Calculated properties

## aqueous etch step in which H$_3$PO$_4$ breaks the Si-O bond of the Al-silicate cluster Si(OH)$_3$-OAl(OH)$_2$(H$_2$O), associative attack at 1 molar etchant, with 3 more water molecules included explicitly
PBE0-D3(BJ)/SMD//B3LYP-D4 results
remark: this method missed its lab check; the change with temperature is unreliable; the metal has fewer neighbors than in many solids, so may react far more easily than its film; the metal may hold too few waters; forms with a further bridge, which can be much lower, were left out
per-bond log10 TST rate (rate in s⁻¹) for 1 M etchant at T = 160 °C: 4.1

## m-hafnium oxide, complex formed by Lu on the Hf site and Y on the Hf site (Lu$_{\mathrm{Hf}}$–Y$_{\mathrm{Hf}}$), charge -1, spin 1/2, about C1 symmetry, nucleus: O with 1 Hf at 2.10 Å, 1 Lu at 2.24 Å and 1 Y at 2.34 Å, with the most spin
r2SCAN on HSE06 geometries results
remark: this charge is never the stable one; in a test radical the isotropic part was over 25% off the all-electron value
isotropic ¹⁷O hyperfine constant A$_{iso}$: -81.1 MHz
electron–nuclear dipolar coupling constant T for ¹⁷O (A∥ = A$_{iso}$ + 2T): -105 MHz

## α-cristobalite SiO$_2$(101) terminated by 4.9 non-geminal single silanol groups per nm², reaction O-Mo(NtBu)2(NMe2)* + H2O → O-Mo(NtBu)(NHtBu)(NMe2)(OH)* (addition across a double bond; following O-H* + Mo(NtBu)2(NMe2)2 → O-Mo(NtBu)2(NMe2)* + HNMe2; the grafted Mo is bonded to one O of the surface), 1.63 nm² simulation cell
RPBE//r2SCAN+rVV10 results
remark: not checked against measurements
E$_{ads}$ of the unreacted molecule (negative = bound): -0.24 eV
E(product) − E(separated reactants): 0.09 eV
energy of reaction from isolated reactants to product, at the best site identified: 0.08 eV

## H$_3$O⁺-promoted hydrolysis of the Si–F bond of Si(OH)$_3$-F in aqueous acid, 1 M etchant, 6 more waters treated explicitly, associative channel, distinct from the lowest-lying path found
ωB97M-V/SMD//B3LYP-D4 results
remark: this method missed its lab check; probably too high, as the hydronium must stay beside the bond
largest free energy barrier at 25 °C measured from the reactants or any preceding minimum: 82.1 kJ mol⁻¹

## the reactant complex of the gas-phase abstraction Rh(Me-amd)(CO)2 + CH3 → Rh(CH3NC(CH2)NCH3)(CO)2 + CH4, doublet; Me-amd: N,N'-dimethylacetamidinate
r2SCAN-D4//ωB97X-D3(BJ) results
remark: not checked against measurements
H − H(separated reactants) at 298 K: -6.4 kJ mol⁻¹

## SiH$_3$SiH$_2$ adsorption on NiSi(111) terminated by both Ni and Si, bearing 1.9 preadsorbed ethylcyclopentadienyl ligands per nm², periodic surface cell of 1.54 square nanometres
r2SCAN+rVV10//rev-vdW-DF2 results
remark: the same calculation in rev-vdW-DF2 missed its lab check on clean surfaces
formation energy referenced to gas-phase SiH$_4$ and H$_2$: -1.07 eV

## H$_3$O⁺-assisted cleavage of the Si–N bond of Si(NH$_2$)$_2$F-NHSiH$_3$ (a Si3N4 model cluster) by H$_3$PO$_4$ in water, associative mechanism, 3 additional explicit waters, preformed etchant complex at 1 mol/L
ωB97M-V/C-PCM//B3LYP-D4 results
remark: this method missed its lab check; in ωB97M-V/SMD it lies below a neighboring minimum, so is no barrier from that side
Gibbs free energy of the first transition state (Si-O bond formation) relative to the separated reactants at 25 °C: -2.6 kJ mol⁻¹
free energy of the fifth transition state (hydrogen transfer) with respect to the isolated reactants at 25 °C: -111.5 kJ mol⁻¹

## Br-passivated 2×1 Si(100) surface with each dimer atom capped by a single Br, one impact of a neutral 25 eV Kr atom, perpendicular incidence, path 0.93 Å from Br lying 2.1 Å above the top and 0.70 Å from Si lying at the top itself, slab temperature 0 K, depths referenced to the highest host atom, positive downward
r2SCAN molecular dynamics results
remark: one trajectory, not a mean
kinetic energy (KE) of the substrate atoms at a simulation time of 667.9 fs: 5.78 eV

## an N dangling bond (backed by three Ga) with added F near the interface of SiO2 on the polar faces of Al0.25Ga0.75N, 1.1 Å into the Al0.25Ga0.75N from interface 2, the N face, (000-1), of Al0.25Ga0.75N against SiO2
r2SCAN results
remark: one site in one model; the site was built around H, so may be tight; a lower structure may be missing; the passivant doesn't stay bonded at the defect; the defect moves or rebonds away from this site; not checked against measurements
passivation reaction energy relative to F$_2$ molecules, with the Fermi level at Al$_{0.25}$Ga$_{0.75}$N midgap (negative if exothermic): -1.54 eV
passivation reaction energy (negative if exothermic) from HF, releasing 1/2 H$_2$, Fermi level at mid-gap of Al$_{0.25}$Ga$_{0.75}$N: 1.28 eV

## H-decorated V_O near the interface of SiO$_2$ on Si$_{0.5}$Ge$_{0.5}$(001) strained to match Si, 0.3 Å from interface 1 on the Si$_{0.5}$Ge$_{0.5}$ side
HSE06 results
remark: one site in one model
net magnetic moment (spin only) in charge state -1: 0.00 μ_B
distance from the H atom to its nearest bonded neighbor, Si, in the -1 charge state: 1.482 Å
IAO charge on the hydrogen atom (q = -1): -0.11 e

## clean Mo(110), band of the in-plane vibration of H bonded to three Mo (mixed with the up-and-down vibration of H bonded to three Mo; the lower in wavenumber of 2 such; one mode per cell) at the reacting site before the step NMe2* + H* → HNMe2 (earlier: HNMe2 dissociates at a bond to H), slab model with a cell area of 1.1 nm²
PBEsol results
remark: such values missed their lab check in r2SCAN+rVV10
ω$_{harm}$: 788 cm^-1

## Ta5 cluster on Rh(111), energetically best arrangement flat on the substrate
PBEsol results
shortest Ta-Ta distance in the cluster: 2.70 Å
closest contact with a surface Rh atom: 2.38 Å
total Bader charge of the cluster: 3.24 e
Hirshfeld-partitioned net spin moment on the supported cluster: 0.8 μ_B
energy to detach the cluster from the support with its shape held frozen (positive if bound): 23.65 eV

## gaseous Mn(iPr-amd), name: (N,N'-diisopropylacetamidinato)manganese
G0W0@ωB97X-D3(BJ)//ωB97X-D3(BJ) results
remark: not checked against measurements
negative of the energy of occupied level 7 relative to vacuum, counted from the highest, degenerate levels grouped: 10.9 eV
negative of the energy of occupied level 8 relative to vacuum, counted from the highest, degenerate levels grouped: 11.2 eV
negative of the energy of occupied level 9 relative to vacuum, counted from the highest, degenerate levels grouped: 11.7 eV
negative of the energy of occupied level 10 relative to vacuum, counted from the highest, degenerate levels grouped: 11.9 eV
negative of the energy of occupied level 11 relative to vacuum, counted from the highest, degenerate levels grouped: 12.1 eV
negative of the energy of occupied level 12 relative to vacuum, counted from the highest, degenerate levels grouped: 12.1 eV

## O adatom on Zn(0001)
transition-state theory on r2SCAN+rVV10 results
remark: this method missed its lab check on barriers
single-path hopping rate in the most favorable direction at 25 °C: 6.6 s⁻¹
single-path hopping rate in the most favorable direction at 100 °C: 1900 s⁻¹
single-path hopping rate in the most favorable direction at 250 °C: 1.2e+06 s⁻¹
single-path hopping rate in the most favorable direction at 400 °C: 4.2e+07 s⁻¹

## (100)-oriented orthorhombic Hf$_{0.5}$Zr$_{0.5}$O$_2$ on amorphous SiO$_2$, O atom (bonded to 2 Si at 1.70 to 1.75 Å, 1 Zr at 2.33 Å and 1 Hf at 2.59 Å; 2.3 Å from the defect's centre; 0.2 Å into the amorphous SiO2 from the interface) at an O vacancy (charge 0; 0.4 Å into the orthorhombic Hf0.5Zr0.5O2 from the interface) in a stack
PBEsol ΔSCF on HSE06 geometries results
remark: atoms' shifts narrowly missed their lab check; one small model of the interface; the alloy is an ordered stand-in; includes this model's interface dipole
oxygen 1s binding-energy shift relative to the mean line inside defect-free orthorhombic Hf$_{0.5}$Zr$_{0.5}$O$_2$: 1.99 eV
initial-state (ground-state) contribution to the O 1s CLS vs. the mean line in pristine orthorhombic Hf$_{0.5}$Zr$_{0.5}$O$_2$: 1.31 eV
final-state contribution to the O 1s core-level shift relative to the average line inside defect-free orthorhombic Hf$_{0.5}$Zr$_{0.5}$O$_2$: 0.68 eV

## monoclinic zirconia, complex formed by F on the O site and N on the O site (F$_{\mathrm{O}}$–N$_{\mathrm{O}}$), net charge -1, electron spin 1/2, host O sites with 4 bonds to Zr averaging 2.21 Å and 3 averaging 2.09 Å, symmetry close to C1
DD-PBE0 on HSE06 geometries results
total spin population on the F atoms: 0.01 electrons
total spin population on the N atoms: 0.00 electrons
total spin population on the O atoms: 0.30 electrons
total spin population on the Zr atoms: 0.69 electrons